PtPdFe2 (space group Pmmm, no. 47) | WC | density of states within about 0.2 eV of the Fermi level: 0.680 states/eV per atom | mean Fermi velocity: 4.276 10⁵ m/s | spin polarisation near the Fermi level: -48.44 % | largest spin moment on one atom: 2.982 μB
2H-tungsten(IV) selenide (space group P6_3/mmc, no. 194), -2% biaxial strain parallel to (0001) | rVV10 | electron effective mass: 0.45 electron masses
zirconium(IV) silicate (ZrSiO4) (space group P-6m2, no. 187) | r²SCAN (remark: doubtful) | hole mass (harmonic mean over directions): 2.328 m_e
VReO4 (space group Cmcm) | PBE+U | magnetic moment: 0.00 μB per atom